DFT results

1. NbW₂ (1 0 0) surface [Fmmm], film 6.4 angstroms in thickness: vdW-DF-cx near-Fermi-level density of states (DOS, window half-width ≈ 0.2 eV) 1.223 states/eV per atom
2. CrB-type SrSi (0 0 1) surface, film 12.2 angstroms in thickness: r2SCAN+rVV10 (remark: doubtful) near-Fermi-level density of states (DOS, window half-width ≈ 0.2 eV) 0.195 states/eV per atom
3. TiNb₃Ru₆Al₂ (101̄0) surface [P3̄m1], film 11.3 angstroms in thickness: rev-vdW-DF2 near-Fermi-level density of states (DOS, window half-width ≈ 0.2 eV) 0.580 states/eV per atom
4. NiAl, (001) film, about 10 Å thick (on the ordered crystal's own axes), with Ge for the outermost Al: DFT (PBE) near-Fermi-level density of states (DOS, window half-width ≈ 0.2 eV) 0.767 states/eV per atom
5. gray antimony (Sb), (0001) slab, film 7.4 angstroms in thickness: PBEsol+SOC (remark: doubtful) near-Fermi-level density of states (DOS, window half-width ≈ 0.2 eV) 0.097 states/eV per atom
6. FeRh, (110)-oriented film, approximately 8 Å thick: DFT (PBEsol) near-Fermi-level density of states (DOS, window half-width ≈ 0.2 eV) 0.879 states/eV per atom, degree of spin polarisation around E_F -53.57 %, largest on-site spin moment 3.184 μB
7. LuCoMnSi₂ [I4̄m2]: DFT (PBE) near-Fermi-level density of states (DOS, window half-width ≈ 0.2 eV) 0.962 states/eV per atom, degree of spin polarisation around E_F -57.50 %, G_Hill 59.85 GPa, E_VRH 157.0 GPa, elastic stiffness coefficient c11 200.6 GPa, elastic stiffness coefficient c12 108.2 GPa
8. CoCu (1 0 0) surface [C2/m], film 16.5 angstroms in thickness: DFT (PBE) near-Fermi-level density of states (DOS, window half-width ≈ 0.2 eV) 0.913 states/eV per atom, degree of spin polarisation around E_F -63.60 %, largest on-site spin moment 1.684 μB
9. TiNb3C2N2 [P-6m2], (11-20) surface, 7.6 Å film: DFT (PBE) near-Fermi-level density of states (DOS, window half-width ≈ 0.2 eV) 0.706 states/eV per atom
10. CsK [P4/mmm]: DFT (PBEsol) near-Fermi-level density of states (DOS, window half-width ≈ 0.2 eV) 0.943 states/eV per atom, mean Fermi velocity ⟨v_F⟩ 4.914 10⁵ m/s
11. Ni2GeSi, (100) film, about 9 Å thick, with Ti for the outermost Ge: DFT (PBEsol) near-Fermi-level density of states (DOS, window half-width ≈ 0.2 eV) 0.515 states/eV per atom
12. LuNi₂B₂C (1 0 0) surface [I4/mmm], film 5.1 angstroms in thickness: DFT (PBEsol) near-Fermi-level density of states (DOS, window half-width ≈ 0.2 eV) 0.519 states/eV per atom
13. 2H-Ag (0001) surface, film 11.7 angstroms in thickness: SCC-DFTB (tight binding) near-Fermi-level density of states (DOS, window half-width ≈ 0.2 eV) 0.364 states/eV per atom
14. ZrReSi [P-62m], (10-10) surface, 12.0 Å film: r2SCAN meta-GGA near-Fermi-level density of states (DOS, window half-width ≈ 0.2 eV) 0.472 states/eV per atom
15. HfTiN₂ (112̄0) surface [P6̄m2], film 4.5 angstroms in thickness: DFT (PBEsol) near-Fermi-level density of states (DOS, window half-width ≈ 0.2 eV) 0.671 states/eV per atom
16. MoGeSi [I4mm], (110) surface, 7.0 Å film: PBEsol+SOC near-Fermi-level density of states (DOS, window half-width ≈ 0.2 eV) 0.712 states/eV per atom
17. HfSeTe [P3m1]: rev-vdW-DF2 near-Fermi-level density of states (DOS, window half-width ≈ 0.2 eV) 0.147 states/eV per atom
18. MgAg₃ (1 0 0) surface [I4/mmm], film 6.1 angstroms in thickness: r2SCAN meta-GGA near-Fermi-level density of states (DOS, window half-width ≈ 0.2 eV) 0.309 states/eV per atom
19. NiW [P4/mmm]: r2SCAN meta-GGA near-Fermi-level density of states (DOS, window half-width ≈ 0.2 eV) 0.862 states/eV per atom
20. CoWP (0 1 0) surface [Pnma], film 7.5 angstroms in thickness: DFT (PBE) near-Fermi-level density of states (DOS, window half-width ≈ 0.2 eV) 0.986 states/eV per atom
21. Hf₄PtCd [C2/m]: r2SCAN meta-GGA near-Fermi-level density of states (DOS, window half-width ≈ 0.2 eV) 0.546 states/eV per atom
22. PdIn₂ [I4/mmm]: optB88-vdW near-Fermi-level density of states (DOS, window half-width ≈ 0.2 eV) 0.247 states/eV per atom, mean Fermi velocity ⟨v_F⟩ 11.09 10⁵ m/s
23. PdBiSb (0 0 1) surface [P1̄], film 12.6 angstroms in thickness: DFT-LDA near-Fermi-level density of states (DOS, window half-width ≈ 0.2 eV) 0.509 states/eV per atom
24. WC, (112̄0)-oriented film, approximately 9 Å thick: optB88-vdW near-Fermi-level density of states (DOS, window half-width ≈ 0.2 eV) 0.496 states/eV per atom